compound  symmetry  functional  result  lab value
ZrOs  Pm-3m  r²SCAN  net moment 0.00 μB/atom  -
UOs2BeSi  P4/nmm  r²SCAN  net moment 0.41 μB/atom  -
Ac3CeBaO7  R3m  r²SCAN  largest atomic moment 0.90 μB; magnetisation 0.00 T  -
Pb2MoO5 (lead oxymolybdate)  P4mm  r²SCAN  density 6.66 g/cm³; energy above competing phases 100 meV/atom; cohesive energy 4.86 eV/atom  Pb2MoO5 (C2/m): density = 7.1 g/cm³ (single crystal)